Computed values

low-density a-InGaZnO<sub>4</sub> (ρ = 4.75 g/cm³), O atom (bonded to 1 In, 1 Ga and 1 Zn at 1.80 to 2.11 Å), defect-free, melt-quenched sample 8 by r²SCAN with semicore states (remark: such values missed their lab check; a learned potential made the glass) => oxygen-17 quadrupolar coupling C_Q 4.03 MHz